DFT results

[transition-state theory on optB88-vdW//r2SCAN+rVV10 (no better than guessing on published processes)] bare platinum(111) versus amorphous HfO2, OH coverage 6.7 nm⁻², initial uptake of tetrakis(dimethylamido)hafnium after the inhibitor bis(dimethylamino)dimethylsilane (100 Pa; a full layer wherever it stays), precursor at 10 Pa (remark: r2SCAN+rVV10 missed its lab check on sticking probabilities; first steps on ideal surfaces, not a film's selectivity; one patch of a glass that a learned potential made; the limits are for a further step that takes 1 s or no time; this approach missed its lab check on selectivity; uptake on HfO2 is rough; uptake on Pt(111) may be too high): lower limit of log10 of the uptake rate on Pt(111) over that on HfO2 (150 °C) = 5.0, lower limit of log10 of the uptake rate on Pt(111) over that on HfO2 (250 °C) = 4.3, lower limit of log10 of the uptake rate on Pt(111) over that on HfO2 (350 °C) = 3.9, upper limit of log10 of the uptake rate on Pt(111) over that on HfO2 (150 °C) = 12.0, upper limit of log10 of the uptake rate on Pt(111) over that on HfO2 (250 °C) = 10.0, upper limit of log10 of the uptake rate on Pt(111) over that on HfO2 (350 °C) = 8.7